DFT results

Calculations on BaSr2AlO4F in I4/mcm with r2SCAN yield an electric field gradient Vzz at Ba of 7.37 ×10²¹ V/m², an EFG asymmetry (Ba) of 0.00, a Ba quadrupolar coupling magnitude of 42.0 MHz, a max. NQR freq. (Ba) of 21.0 MHz, an electric field gradient Vzz at Sr of 3.73 ×10²¹ V/m² and an EFG asymmetry (Sr) of 0.64.
With r2SCAN, we obtain for GaZn3Au2 in Pmc2_1 an electric field gradient Vzz at Ga of -3.77 ×10²¹ V/m², an EFG asymmetry (Ga) of 0.21, a Ga quadrupolar coupling magnitude of 15.6 MHz and a max. NQR freq. (Ga) of 7.85 MHz.
Calculations on Li2K2SiO4 in P-1 with r2SCAN yield an electric field gradient Vzz at Si of -2.05 ×10²¹ V/m² and an EFG asymmetry (Si) of 0.77.
With r2SCAN, we obtain for TaHfC in Pnma an electric field gradient Vzz at Hf of 27.5 ×10²¹ V/m², an EFG asymmetry (Hf) of 0.73, a Hf quadrupolar coupling magnitude of 2240 MHz, a max. NQR freq. (Hf) of 453 MHz, an electric field gradient Vzz at Ta of 5.98 ×10²¹ V/m² and an EFG asymmetry (Ta) of 0.07.